Computed values

crystal; symmetry; system; functional; remark; result
4H-SiC; P63mc; B on C's site next to F on C's site, in its lowest form at each charge; DD-r²SCAN; "its two charges lie on unlike sites or axes; not checked against measurements"; "ε(2+/0) − Ev 1.58 eV; pressure coefficient of the (+2/0) charge transition level with respect to the valence band edge -1 meV/GPa; pressure coefficient of EC − ε(+2/0) 4 meV/GPa"
sapphire (Al2O3); -; Va_Al, spin-polarized, total moment 3 μB at charge state 0 and 2 μB at charge state -1; HISS; "the spin is unsure; this method missed its lab check"; "ε(0/-) − Ev 2.06 eV; Ec − ε(0/-) 7.39 eV"
baddeleyite-type HfO2; -; Ag_Hf, spin-polarized, total moment 0 μB at charge state -1 and 1 μB at charge state -2; HISS; this method missed its lab check; "ε(-/2-) − Ev 2.46 eV; Ec − ε(-/2-) 4.12 eV"
HfZrO4; Pc; Y on Hf's site, net spin 2 μB at charge +1 and 1 μB at charge 0, in a metastable form at charge 0; HISS; "the same atoms are lower as another defect; the host itself traps this carrier about as well; this method missed its lab check"; "ε(+/0) − Ev 0.96 eV; Ec − ε(+/0) 5.54 eV"
wurtzite GaN; P63mc; Pt on Ga's site; G0W0 from r²SCAN + r²SCAN relaxation energies; "spin-orbit coupling matters here, and is left out; less sure for a partly filled d or f shell; a charge may not be stable; an unsure finite-size correction; the host's gap may be too narrow; not converged with the cell's size; not checked against measurements"; ε(3+/2+) − Ev -0.02 eV
Pd on S's site in free-standing monolayer 2H-WS2; -; -; r²SCAN+rVV10; such values missed their lab check; "ε(0/-) − Ev 2.13 eV; Ec − ε(0/-) -0.15 eV; (0/-1) charge transition level relative to the vacuum level -3.82 eV"
2H-MoSe2; -; H_i; r²SCAN+rVV10 with HSE06 band edges; not checked against measurements; "ε(+/0) − Ev 1.06 eV; Ec − ε(+/0) 0.33 eV"
rhombohedral LiNbO3; R3c, rhombohedral; B_Li; DD-RSH-CAM; a less sure level; "ε(2+/+) − Ev 4.86 eV; Ec − ε(2+/+) 1.43 eV; ε(+/0) − Ev 6.00 eV; Ec − ε(+/0) 0.29 eV"
beta-Si3N4; P63/m; S on N's site, in its lowest form at each charge; r2SCAN; "a doubtful state; its two charges lie on unlike sites or axes; not checked against measurements"; "ε(-/3-) − Ev 4.06 eV; pressure coefficient of the (-1/-3) charge transition level with respect to the valence band edge -23 meV/GPa; pressure coefficient of EC − ε(-1/-3) 38 meV/GPa"
monoclinic YAl3N4; Cm, monoclinic; Cu_Al, alloy with ordered site occupancy, 2a crystallographic site with 4 adjacent nitrogen atoms, 1.96 Å away on average; G0W0 from r²SCAN + r²SCAN relaxation energies; "less sure for a partly filled d or f shell; the host's gap may be too narrow; not converged with the cell's size; not checked against measurements"; ε(-/2-) − Ev 2.33 eV
free-standing 2H-MoTe2 monolayer with an adsorbed Y atom; -; -; rev-vdW-DF2; such values missed their lab check; "ε(0/-) − Ev 1.41 eV; Ec − ε(0/-) -0.30 eV; (0/-1) charge transition level relative to the vacuum level -3.67 eV"
diamond cubic Si; Fd-3m; Sn on Si's site next to interstitial N, in its lowest form at each charge; DD-r²SCAN; -; "ε(+/0) − Ev 0.54 eV; pressure coefficient of the (+1/0) charge transition level with respect to the valence band edge -5 meV/GPa; pressure coefficient of EC − ε(+1/0) -12 meV/GPa"
an adatom of Fe on free-standing monolayer 2H-MoS2; -; -; dielectric-dependent range-separated hybrid r²SCAN; "a charge is only barely stable; such values missed their lab check"; "ε(0/-) − Ev 2.74 eV; Ec − ε(0/-) 0.01 eV; (0/-1) charge transition level relative to the vacuum level -3.92 eV"
low quartz (SiO2); -; Bi_Si, spin-polarized, total moment 0 μB at charge state +1 and 1 μB at charge state 0; r2SCAN; this method missed its lab check; "ε(+/0) − Ev 1.23 eV; Ec − ε(+/0) 5.38 eV"
Hf adatom on a freestanding 1T-phase PtSe2 monolayer; -; -; r²SCAN+rVV10; "depends on the cell's size; the carrier is lower when delocalised; the same atoms are lower as another defect; such values missed their lab check"; "ε(0/-) − Ev 2.23 eV; Ec − ε(0/-) -0.65 eV; (0/-1) charge transition level relative to the vacuum level -3.72 eV"
Ge_Ga point defect in suspended monolayer GaTe; -; -; HSE06; such values missed their lab check; "ε(+/0) − Ev 1.33 eV; Ec − ε(+/0) 0.84 eV; (+1/0) charge transition level relative to the vacuum level -4.40 eV; ε(0/-) − Ev 1.79 eV; Ec − ε(0/-) 0.38 eV; (0/-1) charge transition level relative to the vacuum level -3.94 eV"
Bi_O point defect in suspended monolayer BiOCl; -; -; HSE06; "the same atoms are lower as another defect; one charge is never the lowest in HSE06 (negative U); such values missed their lab check"; "ε(+/0) − Ev 2.45 eV; Ec − ε(+/0) 1.32 eV; (+1/0) charge transition level relative to the vacuum level -5.73 eV; ε(0/-) − Ev 2.19 eV; Ec − ε(0/-) 1.58 eV; (0/-1) charge transition level relative to the vacuum level -5.99 eV"
zinc blende AlSb; -; C_Al; DD-RSH-CAM; "spin-orbit coupling matters here, and is left out; this method missed its lab check"; "ε(+/0) − Ev 0.68 eV; Ec − ε(+/0) 1.11 eV; ε(0/-) − Ev 1.06 eV; Ec − ε(0/-) 0.73 eV"
zinc-blende CdS; F-43m; interstitial P; DD-RSH-CAM; "a lower state may be missing; the guest may have taken a host atom's site; this method missed its lab check"; "ε(0/-) − Ev 2.32 eV; Ec − ε(0/-) 0.36 eV"
ScAl7N8; Cm; P on Al's site, an ordered alloy, on the 2a site with 4 N neighbours at a mean 1.91 Å; G0W0 from r²SCAN + r²SCAN relaxation energies; "a charge may not be stable; an unsure finite-size correction; the host's gap may be too narrow; not converged with the cell's size; not checked against measurements"; ε(2-/4-) − Ev 5.63 eV
Br_Se point defect in suspended monolayer GaSe; -; -; dielectric-dependent range-separated hybrid r²SCAN; such values missed their lab check; "ε(+/0) − Ev 2.34 eV; Ec − ε(+/0) 1.40 eV; (+1/0) charge transition level relative to the vacuum level -4.46 eV; ε(0/-) − Ev 2.69 eV; Ec − ε(0/-) 1.05 eV; (0/-1) charge transition level relative to the vacuum level -4.11 eV"
an adatom of Ti on free-standing monolayer 1T-PtS2; -; -; rev-vdW-DF2; "the same atoms are lower as another defect; such values missed their lab check"; "ε(2+/0) − Ev -0.34 eV; Ec − ε(2+/0) 2.10 eV; (+2/0) charge transition level relative to the vacuum level -6.90 eV"
monoclinic InGaZnO4; P2/m, monoclinic; F_i-H_i pair, cation-ordered cell, M = 1 μB at charge +1, M = 0 μB at charge 0; DD-r²SCAN; the same atoms are lower as another defect; "ε(+/0) − Ev 1.16 eV; Ec − ε(+/0) 2.92 eV"
YAG (Y3Al5O12); Ia-3d, cubic; Sb_Y; HSE06; the host's gap may be too narrow; "ε(2+/0) − Ev 2.32 eV; Ec − ε(2+/0) 3.98 eV"
rutile MgF2; -; O_F; r²SCAN with HSE06 band edges; "the carriers may be the host's own; a charge may not be stable; the host's gap may be too narrow; this method missed its lab check"; "ε(+/0) − Ev 1.39 eV; Ec − ε(+/0) 8.08 eV"
diamond (C); -; As_C-O_C pair, most stable geometry for each charge state; HSE06; the pair may not be bound; "ε(2+/+) − Ev 0.34 eV; pressure coefficient of the (+2/+1) charge transition level with respect to the valence band edge -6 meV/GPa; pressure coefficient of EC − ε(+2/+1) 11 meV/GPa"
Ag adatom on free-standing phosphorene; -; -; r²SCAN+rVV10; "depends on the cell's size; such values missed their lab check"; "ε(0/-) − Ev 1.26 eV; Ec − ε(0/-) -0.23 eV; (0/-1) charge transition level relative to the vacuum level -3.93 eV"
orthorhombic Si2ON2; Cmc21, orthorhombic; Pb_Si; DD-RSH-CAM; "spin-orbit coupling matters here, and is left out; the carriers may be the host's own; a charge may not be stable; the host's gap may be too wide"; "ε(2-/4-) − Ev 7.55 eV; Ec − ε(2-/4-) 0.56 eV"
rhombohedral Sb2Te3; R-3m; Zr on Sb's site; DD-RSH-CAM + a hydrogenic model with r²SCAN's band mass; "an unsure finite-size correction; spin-orbit coupling matters here, and is left out; less sure for a partly filled d or f shell; this method missed its lab check"; "ε(+/0) − Ev 0.28 eV; Ec − ε(+/0) 0.00 eV"
Cl on S's site in free-standing monolayer MoSSe (Janus 2H); -; -; r²SCAN+rVV10 with spin–orbit coupling; such values missed their lab check; "ε(+/0) − Ev 1.08 eV; Ec − ε(+/0) 0.52 eV; (+1/0) charge transition level relative to the vacuum level -4.73 eV; ε(0/-) − Ev 1.80 eV; Ec − ε(0/-) -0.20 eV; (0/-1) charge transition level relative to the vacuum level -4.01 eV"
Cu_In point defect in suspended monolayer InSe; -; -; r²SCAN+rVV10; such values missed their lab check; "ε(0/-) − Ev 1.34 eV; Ec − ε(0/-) 0.73 eV; (0/-1) charge transition level relative to the vacuum level -4.93 eV; ε(-/2-) − Ev 2.30 eV; Ec − ε(-/2-) -0.23 eV; (-1/-2) charge transition level relative to the vacuum level -3.97 eV"
cristobalite-like GeSe2; I-42d, tetragonal; P_i; DD-RSH-CAM; "a lower state may be missing; this method missed its lab check"; "ε(+/0) − Ev 1.04 eV; Ec − ε(+/0) 1.83 eV; ε(0/-) − Ev 1.34 eV; Ec − ε(0/-) 1.54 eV"